Computed values

ωB97X-D3(BJ) run on the gas-phase ligand exchange Ru(CH3)Cp(CO)2 + AlCl3 → Ru(CH3)Cl(CO)2 + AlCpCl2 finished: reacting Ru-C bond length in reactant 1 = 2.25 angstrom, MBO(Ru–C) for the reacting bond in the first reactant = 1.84, Hirshfeld stockholder charge of the first reactant's ruthenium atom = 0.33 e, Al–Cl bond length (reacting bond, second reactant) = 2.07 angstrom, MBO of the reacting Al–Cl bond in reactant 2 = 1.27, Al Hirshfeld charge (reactant 2) = 0.54 e